DFT results

compound & case & functional & distance from the C atom to its nearest neighbour, Sb (charge +1) [Å] \\
\hline
InSb & carbon at an interstitial site ($\mathrm{C_{i}}$) & r²SCAN+rVV10 & 2.10 \\